When tetragonal intermetallic Y3AuAl2 [P4/mmm] is calculated with DFT-r2SCAN, the real relative permittivity (n² − k²) at 633 nm is -0.11 and the imaginary permittivity ε″ at 633 nm is 23.
When monoclinic intermetallic SrRhPb [C2/m] is calculated with DFT-r2SCAN, the real relative permittivity (n² − k²) at 633 nm is -4.6 and the imaginary permittivity ε″ at 633 nm is 16.